Computed values

reaction Ru(EtCp)(dmpd)* + O* → Ru(CH3C(CH)CHC(CH2)CH3)(EtCp)* + OH* on Ru(10-15), dmpd: 2,4-dimethylpentadienyl; r²SCAN+rVV10//rev-vdW-DF2 (remark: the same calculation in rev-vdW-DF2 missed its lab check; a lower minimum lies just before the saddle); activation barrier from the separately adsorbed reactants 0.18 eV
hydrogen-assisted abstraction MoCl5* + H* → MoCl4* + HCl* on Mo(321) precovered with 10.8 H per nm², 1.11 nm² cell; rev-vdW-DF2 (remark: this method missed its lab check on clean surfaces' barriers; the layer rearranges into a higher form than its reference, and a lower one may exist; it may split as it lands; only an estimate, as no saddle converged); activation barrier from the separately adsorbed reactants 1.61 eV
conversion of adsorbed N2H4 and adsorbed chlorine into adsorbed NH2NH and adsorbed HCl on Rh(111); optB88-vdW//rev-vdW-DF2 (remark: the same calculation in rev-vdW-DF2 missed its lab check); activation barrier from the separately adsorbed reactants 1.42 eV
conversion of adsorbed CH3C(O)CHCHCHCH and adsorbed oxygen into adsorbed CH3C(O)CHCCHCH and adsorbed OH on Ir(111); r²SCAN+rVV10//rev-vdW-DF2 (remark: the same calculation in rev-vdW-DF2 missed its lab check); activation barrier from the separately adsorbed reactants 1.59 eV
surface reaction Ta(CH3)3Cl(ads) + Al(CH3)2Cl2(ads) → Ta(CH3)4Cl(ads) + Al(CH3)Cl2(ads) on Al-terminated Al3Ta(110); RPBE//rev-vdW-DF2 (remark: the saddle is only one stage's, and another may be higher; DFT didn't follow the whole path); activation barrier from the separately adsorbed reactants 2.17 eV
elementary step Al(CH3)3I(ads) + Cu(ads) → Al(CH3)2I(ads) + Cu(CH3)(ads) on θ-CuAl2(001) with Al termination; rev-vdW-DF2 (remark: this method missed its lab check; the surface itself rearranges; only an estimate, as no saddle converged); activation barrier from the separately adsorbed reactants 0.93 eV
CH3CH(CH3)CH3* formation via Ti(CH3CH(CH2)CH3)I3* + H* → TiI3* + CH3CH(CH3)CH3* on the Al3Ti(110) surface terminated by aluminum; optB88-vdW//rev-vdW-DF2 (remark: the same calculation in rev-vdW-DF2 missed its lab check; the path may rise further; only an estimate, as no saddle converged); activation barrier from the separately adsorbed reactants 0.74 eV
the reaction Ru(Me-amd)2* + H* → Ru(Me-amd)* + HMe-amd* on Ru/Si-terminated CsCl-type RuSi(110), HMe-amd: N,N'-dimethylacetamidine, Me-amd: N,N'-dimethylacetamidinate; RPBE//rev-vdW-DF2 (remark: the barrier may be far too high, as the path may not begin at the reactant's lowest pose; DFT didn't follow the whole path); activation barrier from the separately adsorbed reactants 2.18 eV